* CaY7Cr8Te8O48 [P-1]: r2SCAN+U calculated electronic band gap 0.0 eV
* orthorhombic ZnGeN2 [Pna21]: DD-r2SCANH with spin-orbit coupling calculated electronic band gap 3.7 eV; vs measured: band gap 3.4 eV (direct)
* CsCuLa₂Se₄ [Cmcm, no. 63]: hybrid DFT (HSE06) calculated electronic band gap 1.8 eV
* defect chalcopyrite CdGa2Te4 [I-4]: an optimally tuned hybrid with spin-orbit coupling calculated electronic band gap 1.9 eV
* Ba2Ta2O7 [Cmcm]: hybrid DFT (HSE06) calculated electronic band gap 4.5 eV
* Au₂LaPt [C2/c, no. 15]: r2SCAN+rVV10 calculated electronic band gap 0.0 eV
* TeSe2 [C2]: G0W0 with spin-orbit coupling calculated electronic band gap 1.1 eV
* Bi₈Ga₁₆S₃₁Te [P1, no. 1]: an optimally tuned hybrid with spin-orbit coupling calculated electronic band gap 2.5 eV
* K3AuGe4 [Pmmn]: DFT (r2SCAN) calculated electronic band gap 1.0 eV
* AgHgSe₃Tl [Cm, no. 8]: hybrid DFT (HSE06) calculated electronic band gap 0.0 eV
* forsterite (Mg₂O₄Si) [Pnma, no. 62]: hybrid DFT (HSE06) calculated electronic band gap 6.7 eV; vs measured: band gap 8.8 eV (forsterite)
* β-NiZn [Pm-3m]: DFT (r2SCAN) calculated electronic band gap 0.0 eV